Calculated properties

When the removal of one surface atom as SiF2(g) on half-OH, half-H terminated Si(100)-(2×1) surface (one of each per dimer, every OH on the same side of the row) with F in place of 3.4 OH per nm² (periodic surface cell, 1.18 nm² in area) is calculated with rev-vdW-DF2//r2SCAN+rVV10 (remark: not checked against measurements; an upper bound), the lowest-energy removal cost among the sites examined, any ligands taken off the surface is 4.63 eV.
We ran RPBE//r2SCAN+rVV10 on the removal of one surface atom as AlH(g) on initially bare Al(110), after adsorbing 2.2 H per nm² (0.90 nm² cell) (remark: not checked against measurements; an upper bound) and found that its lowest-energy removal cost among the sites examined, any ligands taken off the surface is 2.36 eV.
When the removal of one surface atom as CuF(g) on Cu(111) + 9.1 F/nm² (adsorbed on the bare surface) (periodic surface cell, 0.66 nm² in area) is calculated with RPBE//r2SCAN+rVV10 (remark: not checked against measurements; an upper bound), the lowest-energy removal cost among the sites examined, any ligands taken off the surface is 2.17 eV.